Simulation summary

| Compound | Case | Functional | Remark | Result |
|---|---|---|---|---|
| bare amorphous HfO2 substrate | reaction Ru(tmm)(CO)3 → Ru(tmm)(CO)2* + CO (Ru(tmm)(CO)3 = tricarbonyl(trimethylenemethane)ruthenium), 1.19 nm² periodic slab, gas held at 10 Pa | transition-state theory on HSE06-D3(BJ)//r2SCAN+rVV10 | r2SCAN+rVV10 missed its lab check on sticking probabilities; one patch of a glass that a learned potential made | decadic logarithm of the reverse reaction rate constant, k in s⁻¹, at 250 °C 4.2; log10 of the reactive sticking coefficient at 250 °C -7.8 |
| methylated amorphous SiO2 (a model of SiOCH), with 2.8 Si-CH3 and 1.4 OH per nm², carrying the product of O-H* + Ru(acac)2(CO)2 → O-Ru(acac)(CO)2* + Hacac | H2 adsorbed, 1.45 nm² supercell | rev-vdW-DF2//r2SCAN+rVV10 | not checked against measurements; one patch of a glass that a learned potential made; the slab may have a lower form | energy of molecular adsorption, with negative values meaning bound -0.41 eV |
| bare W(110) slab | reaction [C8H17S]* + HfCp(NMe2)3 → NMe2* + [C8H17S]Hf(C5H5)(NMe2)2 (HfCp(NMe2)3 = (cyclopentadienyl)tris(dimethylamido)hafnium) at a full inhibitor layer of 1-octanethiol (bound by OctSH → C8H17S* + ½ H2; 6.1 per nm²), 1.48 nm² periodic slab, gas held at 10 Pa | transition-state theory on r2SCAN+rVV10 | not checked against measurements; an inhibitor lifts off the surface, over an unknown barrier; from a constrained structure, not a true saddle; with estimated vibrations | kB T² d ln k/dT for the reaction from the adsorbed state at 250 °C 9.94 eV; log10 of the prefactor of the reaction from the adsorbed state in s⁻¹ at 250 °C 8.2; log10[k(250 °C)/s⁻¹] for the adsorbed precursor state reacting -87.5; log10 of the reactive sticking coefficient at 250 °C -102.9 |
| bare Ru(0001) | full inhibitor layer of benzenethiol (bound by PhSH → C6H5S* + ½ H2), 1.57 nm² cell, 1.9 molecules per nm² | RPBE//r2SCAN+rVV10 | r2SCAN+rVV10 missed its lab check on layers' densities and losses | layer-averaged reaction energy per molecule -1.72 eV |
| TiN (100), bare | Mo(CO)6 adsorbed on a full inhibitor layer of trichloro(propyl)silane (bound by Si(nPr)Cl3 → SiC3H7Cl2* + Cl*; 1.7 per nm²), 1.78 nm² supercell | r2SCAN+rVV10 | - | shortest adsorbate–surface O–Ti distance (O of the adsorbate, Ti of the surface) 2.34 Å; precursor Mo height relative to the top of the undisturbed layer (highest heavy atom) 0.1 Å; net Bader charge of the adsorbed molecule -0.09 e |
| bare Cu(111) slab | reaction HfCl4 → HfCl3* + Cl* at a full inhibitor layer of isopropanol (bound by iPrOH → C3H7O* + ½ H2; 3.4 per nm²), less one molecule per cell,, 1.48 nm² supercell | rev-vdW-DF2//r2SCAN+rVV10 | not checked against measurements | reaction energy from the separated reactants to the adsorbed products -0.52 eV |